Calculated properties

With DFT (r2SCAN), we obtain for B_C at the C core of the Lomer edge dislocation in CSi (space group #216) (Burgers vector 1/2⟨110⟩, line along ⟨110⟩, glide plane (001), core structure: 5/7 ring, one defect per 12.3 Å of line) (remark: this method missed its lab check in Si; the crystal between the cell's cores is strongly sheared) a segregation energy to the dislocation with EF at VBM + 0.34 eV, sign chosen so that positive means attraction of 1.66 eV and a segregation energy to the dislocation with EF at VBM + 1.66 eV, sign chosen so that positive means attraction of 1.06 eV. With HSE06 on r2SCAN geometries, we obtain for Li on an interstitial site at the 90° Lomer dislocation in Si (space group #227) (Burgers vector 1/2⟨110⟩, line along ⟨110⟩, glide plane (001), core structure: 5/7 ring, one defect per 15.4 Å of line) (remark: the same calculation in r2SCAN missed its lab check; the crystal between the cell's cores is strongly sheared) a dislocation binding energy of the defect with charge +1, positive if attractive of 0.37 eV.